Crystal	Space group	Case	Method	Remark	Result
m-hafnium oxide	-	Cu replacing Hf (Cu_{Hf}), in its lowest form at each charge	HSE06	the spin is unsure; the supercell may bias an open shell's anisotropy; not checked against measurements	slope of defect formation energy vs. (001) biaxial tensile strain, charge state -1, Fermi level at VBM 64 meV/%; rate of change of formation energy with axial tensile strain, stress applied along [100] only, charge -1, electron chemical potential at the valence band maximum -24 meV/%
ZnGaInO4	P2/m	Tc on the Ga site, cation-ordered cell, minimum-energy defect configuration for every charge state	r2SCAN	the supercell may bias an open shell's anisotropy; not checked against measurements	dE_f/dε for biaxial strain in the (001) plane, tension positive, q = 0 -98 meV/%; strain derivative of the defect formation energy under uniaxial tension along [100], charge state 0 7 meV/%
α-quartz GeO2	P3121	vacancy of Ge next to interstitial H, in its lowest form at each charge	r2SCAN	the supercell may bias an open shell's anisotropy; not checked against measurements	dE_f/dε for biaxial strain in the (001) plane, tension positive, q = 0 75 meV/%; strain sensitivity of the defect formation energy under [100] uniaxial tensile stress, signed minimum over orientations (q = 0) -19 meV/%; dE_f/dε for uniaxial stress ∥ [100] (ε > 0 in tension, q = 0, max. over orientations) 105 meV/%
B1 magnesium oxide	-	Sc replacing Mg (Sc_{Mg}), in its lowest form at each charge	r2SCAN	the supercell may bias an open shell's anisotropy; not checked against measurements	minimum dE_f/dε over defect orientations for biaxial tensile strain in the (001) plane, charge state 0 -123 meV/%; maximum dE_f/dε over defect orientations for biaxial tensile strain in the (001) plane, charge state 0 -77 meV/%; strain sensitivity of the defect formation energy under [110] uniaxial tensile stress, signed minimum over orientations (q = 0) -59 meV/%; dE_f/dε for uniaxial stress ∥ [110] (ε > 0 in tension, q = 0, max. over orientations) -36 meV/%
alpha-alumina	-	Ru replacing Al (Ru_{Al}), in its lowest form at each charge	DD-r2SCAN	the supercell may bias an open shell's anisotropy; not checked against measurements	slope of defect formation energy vs. (001) biaxial tensile strain, charge state +1, Fermi level at VBM -75 meV/%; lowest slope of formation energy vs. tensile strain among defect orientations, uniaxial stress along [100], charge +1, Fermi level at the valence band maximum -37 meV/%; max ∂E_form/∂ε for [100] uniaxial stress, tension positive, maximum taken over orientations, charge state q = +1, ε_F = VBM -10 meV/%
low quartz (silica)	-	Ga replacing Si (Ga_{Si}), in its lowest form at each charge	HSE06	the supercell may bias an open shell's anisotropy; not checked against measurements	dE_f/dε for biaxial strain in the (001) plane, tension positive, q = 0 -46 meV/%; strain sensitivity of the defect formation energy under [100] uniaxial tensile stress, signed minimum over orientations (q = 0) -31 meV/%; dE_f/dε for uniaxial stress ∥ [100] (ε > 0 in tension, q = 0, max. over orientations) -6 meV/%
bixbyite indium oxide	-	Cu replacing In (Cu_{In}), in its lowest form at each charge	HSE06	the spin is unsure; the supercell may bias an open shell's anisotropy; not checked against measurements	lower bound over defect orientations of the formation energy change per unit tensile biaxial strain in the (001) plane, charge +1, Fermi level at VBM 42 meV/%; (dE_f/dε_∥)_max over orientations, (001) biaxial strain, tension positive, q = +1, E_F = E_VBM 109 meV/%; lowest slope of formation energy vs. tensile strain among defect orientations, uniaxial stress along [110], charge +1, Fermi level at the valence band maximum 9 meV/%; max ∂E_form/∂ε for [110] uniaxial stress, tension positive, maximum taken over orientations, charge state q = +1, ε_F = VBM 37 meV/%
beta-gallium oxide	No. 12	Mg replacing Ga (Mg_{Ga}), in its lowest form at each charge	DD-r2SCAN	the supercell may bias an open shell's anisotropy; not checked against measurements	dE_f/dε for biaxial strain in the (001) plane, tension positive, q = 0 -67 meV/%; strain derivative of the defect formation energy under uniaxial tension along [100], charge state 0 -15 meV/%
A-type lanthanum oxide	-	Cr replacing La (Cr_{La}), in its lowest form at each charge	HSE06	the supercell may bias an open shell's anisotropy; not checked against measurements	dE_f/dε for biaxial strain in the (001) plane, tension positive, q = 0 155 meV/%; strain sensitivity of the defect formation energy under [100] uniaxial tensile stress, signed minimum over orientations (q = 0) 11 meV/%; dE_f/dε for uniaxial stress ∥ [100] (ε > 0 in tension, q = 0, max. over orientations) 58 meV/%
monoclinic ZrO2	P21/c	Ag on Zr's site, in its lowest form at each charge	DD-r2SCAN	the supercell may bias an open shell's anisotropy; not checked against measurements	slope of defect formation energy vs. (001) biaxial tensile strain, charge state -2, Fermi level at VBM -221 meV/%; rate of change of formation energy with axial tensile strain, stress applied along [100] only, charge -2, electron chemical potential at the valence band maximum -84 meV/%
CaF2 (calcium fluoride)	No. 225	interstitial F (F_{i}), in its lowest form at each charge	HSE06	the supercell may bias an open shell's anisotropy; not checked against measurements	dE_f/dε for biaxial strain in the (001) plane, tension positive, q = 0 -58 meV/%; strain sensitivity of the defect formation energy under [110] uniaxial tensile stress, signed minimum over orientations (q = 0) -29 meV/%; dE_f/dε for uniaxial stress ∥ [110] (ε > 0 in tension, q = 0, max. over orientations) -1 meV/%
β-Si3N4	P63/m	P on Si's site next to a vacancy of N, in its lowest form at each charge	HSE06	the supercell may bias an open shell's anisotropy; not checked against measurements	slope of defect formation energy vs. (001) biaxial tensile strain, charge state -3, Fermi level at VBM -61 meV/%; lowest slope of formation energy vs. tensile strain among defect orientations, uniaxial stress along [100], charge -3, Fermi level at the valence band maximum -42 meV/%; max ∂E_form/∂ε for [100] uniaxial stress, tension positive, maximum taken over orientations, charge state q = -3, ε_F = VBM 25 meV/%
HfZrO4	Pc	Al on Zr's site next to N on O's site, an ordered alloy, in its lowest form at each charge	r2SCAN	the supercell may bias an open shell's anisotropy; not checked against measurements	slope of defect formation energy vs. (001) biaxial tensile strain, charge state +1, Fermi level at VBM -2 meV/%; rate of change of formation energy with axial tensile strain, stress applied along [100] only, charge +1, electron chemical potential at the valence band maximum 4 meV/%
cubic Y2O3	Ia-3	N on O's site, in its lowest form at each charge	DD-r2SCAN	the supercell may bias an open shell's anisotropy; not checked against measurements	minimum dE_f/dε over defect orientations for biaxial tensile strain in the (001) plane, charge state 0 -36 meV/%; maximum dE_f/dε over defect orientations for biaxial tensile strain in the (001) plane, charge state 0 -16 meV/%; strain sensitivity of the defect formation energy under [110] uniaxial tensile stress, signed minimum over orientations (q = 0) -33 meV/%; dE_f/dε for uniaxial stress ∥ [110] (ε > 0 in tension, q = 0, max. over orientations) 4 meV/%
cuprite cuprous oxide	-	N replacing O (N_{O}), in its lowest form at each charge	r2SCAN	the supercell may bias an open shell's anisotropy; not checked against measurements	minimum dE_f/dε over defect orientations for biaxial tensile strain in the (001) plane, charge state 0 -28 meV/%; maximum dE_f/dε over defect orientations for biaxial tensile strain in the (001) plane, charge state 0 22 meV/%; strain sensitivity of the defect formation energy under [110] uniaxial tensile stress, signed minimum over orientations (q = 0) -6 meV/%; dE_f/dε for uniaxial stress ∥ [110] (ε > 0 in tension, q = 0, max. over orientations) 6 meV/%
wurtzite GaN	P63mc	Mg on Ga's site, in its lowest form at each charge	DD-r2SCAN	unreliable, as a carrier is only weakly bound; not checked against measurements	dE_f/dε for biaxial strain in the (001) plane, tension positive, q = 0 -39 meV/%; strain sensitivity of the defect formation energy under [100] uniaxial tensile stress, signed minimum over orientations (q = 0) -49 meV/%; dE_f/dε for uniaxial stress ∥ [100] (ε > 0 in tension, q = 0, max. over orientations) 5 meV/%
Si2N2O	Cmc21	B on Si's site, in its lowest form at each charge	DD-r2SCAN	the supercell may bias an open shell's anisotropy; not checked against measurements	slope of defect formation energy vs. (001) biaxial tensile strain, charge state +1, Fermi level at VBM 205 meV/%; rate of change of formation energy with axial tensile strain, stress applied along [100] only, charge +1, electron chemical potential at the valence band maximum 98 meV/%
rutile tin dioxide	-	vacancy–H complex (V_{Sn}–H_{i}), in its lowest form at each charge	DD-r2SCAN	the supercell may bias an open shell's anisotropy; not checked against measurements	slope of defect formation energy vs. (001) biaxial tensile strain, charge state -2, Fermi level at VBM -185 meV/%; lowest slope of formation energy vs. tensile strain among defect orientations, uniaxial stress along [100], charge -2, Fermi level at the valence band maximum -47 meV/%; max ∂E_form/∂ε for [100] uniaxial stress, tension positive, maximum taken over orientations, charge state q = -2, ε_F = VBM -26 meV/%